Simulation summary

When orthorhombic AlCoRhNi (Pmmm, No. 47) is calculated with LDA (remark: doubtful: it includes the strain energy of another functional's geometry), the ΔE_f is -0.4 eV/atom.

We ran PBEsol on cubic LiTiRhPb (F4̄3m, No. 216) (at 10 GPa) and found that its total (electronic + ionic) dielectric constant is 32.

When rhombohedral Ba₃Sb₂O₈ (R3̄m, No. 166) (-2.4% biaxial strain in the (0001) plane) is calculated with LDA, the volume is 16 Å3/atom.

We ran HSE12s on Cd3BiClI2 (Pm) and found that its bulk modulus is 15 GPa.

When cubic LiScAgAl (F4̄3m, No. 216) is calculated with MACE-MPA-0 (machine-learned potential), the bulk modulus is 70 GPa.

When Nb3Ru4Mo (P4/mmm) is calculated with PET-OMat-S (machine-learned potential) (remark: without LO-TO splitting), the highest optical phonon frequency at Γ is 207 1/cm.

We ran r2SCAN on hexagonal LaCuSb (P6₃/mmc, No. 194) and found that its volumetric mass density is 7.232 g/cm³, its avg. NN distance r_NN is 2.817 Å, its cell parameter a is 4.398 Å, its lattice parameter c is 8.890 Å and its Cu-site bond length averaged over the 3 nearest neighbours is 2.539 Å.

We ran PET-OMat-S (machine-learned potential) on tetragonal Y₆Zn₃HgIn₂ (I4mm, No. 107) and found that its ΔE_f is -0.4 eV/atom.

We ran r2SCAN on Hf2TiAl (P4/mmm) and found that its resistivity ρ at 300 K is 45 μΩ·cm.

When tetragonal ScHfO (P4/nmm, No. 129) is calculated with HSE06, the bulk modulus is 139 GPa.

When rhombohedral Pb₂TeI₂ (R3̄m, No. 166) is calculated with r2SCAN+rVV10, the lowest ω_opt(Γ) (< 0 if imaginary) is 39.63 1/cm.

We ran TASK on tetragonal Cs₂MoOF₅ (I4mm, No. 107) (-3.6% biaxial strain in the (001) plane, other dimensions held) and found that its largest local magnetic moment (spin contribution) is 0.971 μB.

We ran PBEsol on hexagonal Hf₄AuZnN₂ (P6̄m2, No. 187) and found that its density of states within about 0.2 eV of the Fermi energy is 0.457 states/eV per atom, its shear modulus (VRH average) is 82.23 GPa, its isotropic Young's modulus in the Voigt–Reuss–Hill (VRH) scheme is 212.2 GPa, its elastic stiffness constant C11 is 295.1 GPa, its elastic stiffness constant C12 is 104.0 GPa and its elastic stiffness constant C13 is 109.8 GPa.

We ran r2SCAN on CaBiN (Pmmn) and found that its volume is 22 Å3/atom.

We ran MACE-MPA-0 (machine-learned potential) on Hf3Si3N8 (R-3m) and found that its volume is 11 Å3/atom.

When rhombohedral Sc₂PO (R3̄m, No. 166) is calculated with PBEsol, the density of states within about 0.2 eV of the Fermi energy is 0.353 states/eV per atom, the ⟨v_F⟩ is 5.440 10⁵ m/s, the shear modulus (VRH average) is 78.43 GPa, the isotropic Young's modulus in the Voigt–Reuss–Hill (VRH) scheme is 196.5 GPa, the elastic stiffness constant C11 is 214.7 GPa and the elastic stiffness constant C12 is 87.99 GPa.